Formula, Space group, Case, Theory, Remark, Result, observed
Y2Co3RuSi4, #115, -, AM05, -, DOS near EF (about ±0.4 eV) 0.602 states/eV per atom; electron spin polarization in an energy window around EF 3.17 %, -
Mg2Cd2CoCu3, P4mm, 1 + 1 superlattice, PBEsol+SOC, -, DOS near EF (about ±0.4 eV) 0.496 states/eV per atom; largest atomic spin magnetic moment 1.010 μB; maximum absolute local orbital moment 0.112 μB, -
SrCaPd4Al2, P21/m, 2 + 2 superlattice, BEEF-vdW, -, DOS near EF (about ±0.4 eV) 0.393 states/eV per atom, -
In4SeS, #160, 1 + 1 superlattice, BEEF-vdW, -, DOS near EF (about ±0.4 eV) 0.323 states/eV per atom, -
TiCoSi, Pnma, -, HSEsol, -, DOS near EF (about ±0.4 eV) 0.463 states/eV per atom, -
AuCuAgS2, #59, 2 + 2 superlattice, PBEsol, -, DOS near EF (about ±0.4 eV) 0.284 states/eV per atom, -
V3Cr3Sn2, #155, 1 + 1 superlattice, r2SCAN-L, -, DOS near EF (about ±0.4 eV) 0.748 states/eV per atom, -
LaIr2AsSi, I4mm, -, vdW-DF3-opt1, -, DOS near EF (about ±0.4 eV) 0.459 states/eV per atom, -
Y2SnGe, #12, 4 + 4 superlattice, r2SCAN, -, DOS near EF (about ±0.4 eV) 0.487 states/eV per atom, -
La2Y2GePTe2, Cmmm, 1 + 1 superlattice, PBEsol, -, DOS near EF (about ±0.4 eV) 0.336 states/eV per atom, -
Pd2B, #140, -, r2SCAN, -, DOS near EF (about ±0.4 eV) 0.364 states/eV per atom, -
Pd3Cu2Sb, #65, -, r2SCAN+SOC, -, DOS near EF (about ±0.4 eV) 0.355 states/eV per atom, -
Ge2AsP, #38, 3 + 3 superlattice, PBEsol, "doubtful: the k-mesh, or the interpolation on it, may be too coarse", DOS near EF (about ±0.4 eV) 0.242 states/eV per atom, -
Ba2Sr2Hg3Ga, Pmm2, 1 + 1 superlattice, HSE06, -, DOS near EF (about ±0.4 eV) 0.718 states/eV per atom, -
CaCuBi, F-43m, -, r2SCAN-L, -, DOS near EF (about ±0.4 eV) 0.080 states/eV per atom, -
Fe3Al, #225, -, PBEsol, -, DOS near EF (about ±0.4 eV) 1.047 states/eV per atom; electron spin polarization in an energy window around EF -18.39 %; largest atomic spin magnetic moment 2.351 μB, "ordered moment 1.46 μB (D03, for Fe, 298 K, A site, neutron diffraction)"
ZrTaC2, #166, 1 + 1 superlattice, rev-vdW-DF2, -, DOS near EF (about ±0.4 eV) 0.273 states/eV per atom; Hill-averaged shear modulus GH 206.2 GPa; Young's modulus E in the Hill approximation 497.8 GPa; VRH Poisson's ratio 0.207; longitudinal acoustic velocity (polycrystalline average) 7.338 km s⁻¹; S-wave velocity of the polycrystalline material 4.460 km s⁻¹, -
Re2S2TeSe, #44, 1 + 1 superlattice, AM05, -, DOS near EF (about ±0.4 eV) 0.131 states/eV per atom, -
Zr6PtPd, #200, -, r2SCAN-L, -, DOS near EF (about ±0.4 eV) 1.128 states/eV per atom, -
MnCoZn2, #123, -, HSE06, -, DOS near EF (about ±0.4 eV) 0.237 states/eV per atom; electron spin polarization in an energy window around EF -2.45 %; largest atomic spin magnetic moment 3.923 μB, -
SnAu, P6/mmm, 1 + 1 superlattice, rSCAN, -, DOS near EF (about ±0.4 eV) 0.490 states/eV per atom, -
Hf2Sn2S2Se5Te, #156, 4 + 4 superlattice, LDA, -, DOS near EF (about ±0.4 eV) 0.159 states/eV per atom, -
Pt2Al3, #164, -, OFR2, -, DOS near EF (about ±0.4 eV) 0.183 states/eV per atom, -
YbPdPtPb, #123, 1 + 1 superlattice, r2SCAN, doubtful: two programs disagree under PBEsol, DOS near EF (about ±0.4 eV) 0.359 states/eV per atom, -